Simulation summary

Calculations on orthorhombic LiZn₂F₅ (space group Cmcm) with r2SCAN yield a mean atomic volume of 12.1 Å³/atom.

With r2SCAN, we obtain for LaCoN3 (space group P21/c) a mean atomic volume of 13.0 Å³/atom.

Calculations on Zr3TlS (space group Cmcm) with r2SCAN yield a mean atomic volume of 21.2 Å³/atom.

With r²SCAN+rVV10, we obtain for SrRh4Sb2 (space group P42/mnm) a mean atomic volume of 18.8 Å³/atom.

Calculations on orthorhombic SrSnS₃ (space group Pnma) with HSE06+D3 yield a mean atomic volume of 21.6 Å³/atom.

Calculations on tetragonal Ni₅SbTe₂ (space group I4/mmm) with r²SCAN+rVV10 yield a mean atomic volume of 16.9 Å³/atom.

Calculations on rhombohedral ZnGa₄Sb₄Te (space group R3m) with r²SCAN+rVV10 yield a mean atomic volume of 28.4 Å³/atom.

With r2SCAN, we obtain for orthorhombic AgSbSe (space group Pnma) a mean atomic volume of 29.5 Å³/atom.